Within rev-vdW-DF2, the surface reaction of acac ligands with adsorbed HCOOH to adsorbed Hacac and HCOO on Rh(100) (Hacac: acetylacetone (enol), acac: acetylacetonate) (remark: this method missed its lab check; a lower minimum lies just before the saddle; the top lies below the separated reactants or products) is found to have an activation energy Ea (reference: reactants adsorbed separately) of -0.13 eV.

N2H4* + Cl* → NH2NH* + HCl* on Mo(321) (7.2 Cl/nm² precoverage) (1.11 nm² cell) was studied in optB88-vdW//rev-vdW-DF2 (remark: the same calculation in rev-vdW-DF2 missed its lab check on clean surfaces' barriers; the barrier may be too high, as the path starts above the reactants' lowest state), where its activation energy Ea (reference: reactants adsorbed separately) equals 1.79 eV and its reverse barrier height, Eb,rev, from products at infinite separation on the surface equals 0.31 eV.

Within RPBE//rev-vdW-DF2, the reaction CH2CH(O)CCH* + O* → CHCCH(CH)O* + OH* on the Ir(100) surface is found to have an activation energy Ea (reference: reactants adsorbed separately) of 1.15 eV.

Within rev-vdW-DF2, the reaction MoCl4* + SiCl3* → MoCl3* + SiCl4* on Mo/Si-terminated tetragonal MoSi2(110) (remark: this method missed its lab check) is found to have an activation energy Ea (reference: reactants adsorbed separately) of 1.07 eV.

the reaction of adsorbed Al(C2H5)3 with adsorbed ZrCl4 to adsorbed Al(C2H5)3Cl and adsorbed ZrCl3 on Al-terminated D0₂₃-ZrAl3(110) was studied in rev-vdW-DF2 (remark: this method missed its lab check; further bonds break past the saddle), where its activation energy Ea (reference: reactants adsorbed separately) equals 1.46 eV.

Within RPBE//rev-vdW-DF2, the elementary step Ru(CH3)Cl(CO)3* + H* → RuCl(CO)3* + CH4* on Al/Ru-terminated RuAl(110) (remark: a much lower path may exist) is found to have an activation energy Ea (reference: reactants adsorbed separately) of 1.50 eV.